DFT results

Calculations on Sc2Y2AlN5 in R3m, no. 160 with MACE-MPA-0 (machine-learned potential) yield a lowest zone-center optical phonon frequency (negative if imaginary) of 93.45 cm⁻¹.
Calculations on C40 CrSi2 with PET-OMat-S+D3(BJ) (machine-learned potential) yield a lowest zone-center optical phonon frequency (negative if imaginary) of 217.8 cm⁻¹.
Calculations on a freestanding sheet of GeSe (biaxial strain ε_∥ = -1.5%) with DFT (PBEsol) yield a lowest zone-center optical phonon frequency (negative if imaginary) of 70.20 cm⁻¹.
Calculations on Cu2InScO4 in P-3m1, no. 164 with r2SCAN meta-GGA yield a lowest zone-center optical phonon frequency (negative if imaginary) of 44.63 cm⁻¹.
Calculations on tetragonal BaTiO3 in P4mm, no. 99 (pressure: 4 GPa) with DFT (PBEsol) (remark: doubtful) yield a lowest zone-center optical phonon frequency (negative if imaginary) of -77.23 cm⁻¹ and an extraordinary minus ordinary refractive index of -0.074. In the lab, BaTiO3 (tetragonal, P4mm) at ambient pressure shows a size of the birefringence of 0.072 (single crystal, at 546.1 nm).
Calculations on Al4NP2As in R3m with PET-MAD-S 1.6 (machine-learned potential) yield a lowest zone-center optical phonon frequency (negative if imaginary) of 74.97 cm⁻¹.
Calculations on 3C-GaP (under uniaxial strain of +2% in the [110] direction, other dimensions fixed) with DFT-LDA yield a lowest zone-center optical phonon frequency (negative if imaginary) of 356.1 cm⁻¹.
Calculations on CeB6 in Pm-3m, no. 221 with r2SCAN meta-GGA yield a lowest zone-center optical phonon frequency (negative if imaginary) of 180.7 cm⁻¹.
Calculations on Ta2MoSi6 in Immm, no. 71 with PET-OMat-S (machine-learned potential) yield a lowest zone-center optical phonon frequency (negative if imaginary) of 136.7 cm⁻¹.
Calculations on Ba2MnMoSe6 in I4/m, no. 87 with PET-OMat-S (machine-learned potential) (remark: not the ground state) yield a lowest zone-center optical phonon frequency (negative if imaginary) of -105.4 cm⁻¹.
With SevenNet-l3i5 (machine-learned potential), we obtain for LiBiNb2O6 in P4/mmm, no. 123 a lowest zone-center optical phonon frequency (negative if imaginary) of -172.5 cm⁻¹.
Calculations on Ge3Si in P-4m2 with GFN1-xTB (tight binding) yield a lowest zone-center optical phonon frequency (negative if imaginary) of 68.95 cm⁻¹.
With DFT (PBE), we obtain for Li2PbSn in P4/mmm, no. 123 (-3% [110] uniaxial strain) a lowest zone-center optical phonon frequency (negative if imaginary) of 20.00 cm⁻¹.
With PBE+D3(BJ), we obtain for TaTe2 in R-3m a lowest zone-center optical phonon frequency (negative if imaginary) of 110.5 cm⁻¹.
Calculations on HgMg2S3 in P63mc with MACE-MPA-0 (machine-learned potential) yield a lowest zone-center optical phonon frequency (negative if imaginary) of 21.41 cm⁻¹.
With PBE+D3(BJ), we obtain for WMoS4 in P-6m2 (+1.5% biaxial strain in the (0001) plane, other dimensions held) a lowest zone-center optical phonon frequency (negative if imaginary) of 30.39 cm⁻¹, an average ε_∞ of 12.29 and a zero-frequency electronic refractive index (directional average) of 3.506.
With SevenNet-0 (machine-learned potential), we obtain for ordered In0.75Ga0.25N in P3m1, no. 156 (using the In3ScN4 cell parameters) a lowest zone-center optical phonon frequency (negative if imaginary) of 62.08 cm⁻¹.
With r2SCAN meta-GGA, we obtain for CuPt-ordered Ga0.5Al0.5As in R3m, no. 160 a lowest zone-center optical phonon frequency (negative if imaginary) of 70.59 cm⁻¹.
With r2SCAN meta-GGA, we obtain for PdSb2 in Pa-3, no. 205 a lowest zone-center optical phonon frequency (negative if imaginary) of 67.01 cm⁻¹.
With DFT (PBEsol), we obtain for a freestanding sheet of WSeTe (biaxial strain ε_∥ = -1%) a lowest zone-center optical phonon frequency (negative if imaginary) of 139.8 cm⁻¹.
Calculations on LiNbO3 in P4mm, no. 99 with MACE-MPA-0 (machine-learned potential) yield a lowest zone-center optical phonon frequency (negative if imaginary) of 186.2 cm⁻¹.
With DFT (PBE), we obtain for RbTe2O6 in Fd-3m, no. 227 a lowest zone-center optical phonon frequency (negative if imaginary) of 37.84 cm⁻¹.
With MACE-MPA-0 (machine-learned potential), we obtain for LiAgClBr in P4/mmm, no. 123 (ε_biax = +2.4% in the (100) plane, all other strains zero) a lowest zone-center optical phonon frequency (negative if imaginary) of -185.5 cm⁻¹.
With MACE-MPA-0 (machine-learned potential), we obtain for PdIn3 in Immm, no. 71 a lowest zone-center optical phonon frequency (negative if imaginary) of 46.81 cm⁻¹.